First-principles data

CaF2 (Fm-3m, #225), complex of O at the F position and a missing F atom, charge -1, C2v symmetry / PBEsol at r2SCAN's lattice / mean O–Ca distance (defect O to 4 Ca neighbours) 2.215 Å